[PBEsol] L12 Ir3V, antimony at the vanadium position (Sb_V), sublattice concentration 1/8: substitution energy E_sub = 2.21 eV
[r2SCAN+D3(BJ)] triclinic NbS3, titanium at the niobium position (Ti_Nb) (site 2 of 2), sublattice concentration 1/8: substitution energy E_sub = -0.55 eV
[PBEsol] LaPdNi3B (P6/mmm), Co substituting for Ni, 1 in 18: substitution energy E_sub = 0.24 eV
[r2SCAN+D3(BJ)-ATM] Sr3Sc4O9 (R3), K substituting for Sr (site 3 of 3), 1 in 6: substitution energy E_sub = 4.54 eV
[PBEsol] SrCl4 (P-1, #2), tellurium at the chlorine position (Te_Cl) (site 3 of 4), sublattice concentration 1/24: substitution energy E_sub = 0.85 eV
[r2SCAN] CuAl2-type NiTa2 (I4/mcm, #140), lithium at the nickel position (Li_Ni), sublattice concentration 1/8: substitution energy E_sub = 2.61 eV
[HSE06] AlLiK2H6 (Fm-3m, #225), sodium at the potassium position (Na_K), sublattice concentration 1/8 (remark: doubtful: it includes the strain energy of another functional's geometry): substitution energy E_sub = 0.36 eV
[SevenNet-0 (machine-learned potential)] TiNiAl5 (P4/mmm), Zn substituting for Ni, 1 in 4: substitution energy E_sub = 1.81 eV
[HSE06] Ti2ZrHfS8, antimony at the titanium position (Sb_Ti) in a sheet, sublattice concentration 1/6 (remark: doubtful: it includes the strain energy of another functional's geometry): substitution energy E_sub = 4.32 eV
[HSE06] Al7Cu (Cm, #8), lead at the aluminum position (Pb_Al) (next to 8 Al and 4 Cu), sublattice concentration 1/42: substitution energy E_sub = 1.37 eV
[PET-OMat-S (machine-learned potential)] Ba2Zn2O2SeTe (P3m1), N substituting for Se, 1 in 4: substitution energy E_sub = 3.01 eV
[HSE06] MoTiSi (Pnma, #62), rhenium at the molybdenum position (Re_Mo), sublattice concentration 1/8: substitution energy E_sub = 0.00 eV
[PBEsol] Mo2Ti (I4/mmm, #139), hafnium at the titanium position (Hf_Ti), sublattice concentration 1/9: substitution energy E_sub = 0.27 eV
[HSE06] CdAs2 (I4122, #98), lithium at the arsenic position (Li_As), sublattice concentration 1/16 (remark: doubtful: it includes the strain energy of another functional's geometry): substitution energy E_sub = 1.16 eV
[PBEsol] Sn2CdTe3 (I4/mmm, #139), germanium at the tin position (Ge_Sn), sublattice concentration 1/10: substitution energy E_sub = 0.39 eV
[PET-OMat-S (machine-learned potential)] BiNbTi6 (Amm2, #38), silver at the bismuth position (Ag_Bi), sublattice concentration 1/4: substitution energy E_sub = 0.57 eV
[MACE-MPA-0 (machine-learned potential)] Ni6LaSi4 (P-6m2, #187), bismuth at the silicon position (Bi_Si) (9-fold site), sublattice concentration 1/12: substitution energy E_sub = 2.60 eV
[MACE-MPA-0 (machine-learned potential)] VZrN2 (I41/amd, #141), iron at the vanadium position (Fe_V), sublattice concentration 1/8 (remark: not the ground state): substitution energy E_sub = 1.83 eV
[PBEsol] TiIrCoAl (F-43m), Ni substituting for Ir, 1 in 8: substitution energy E_sub = 0.86 eV
[SOGGA] Al7InAs8 (Pmm2, #25), lead at the indium position (Pb_In), sublattice concentration 1/4 (remark: doubtful: it includes the strain energy of another functional's geometry): substitution energy E_sub = 1.46 eV
[HSE06] MAX-phase GaTa2C, sodium at the tantalum position (Na_Ta), sublattice concentration 1/16: substitution energy E_sub = 2.84 eV
[SevenNet-l3i5 (machine-learned potential)] Mg2Cd2S3Te (P3m1), Se substituting for Te, 1 in 4: substitution energy E_sub = -0.68 eV
[LDA] perovskite SnBaO3, hafnium at the tin position (Hf_Sn), sublattice concentration 1/8 (remark: doubtful: it includes the strain energy of another functional's geometry): substitution energy E_sub = -6.69 eV
[PBEsol] MgC2 (P42/mnm, #136), iron at the magnesium position (Fe_Mg), sublattice concentration 1/16: substitution energy E_sub = 2.38 eV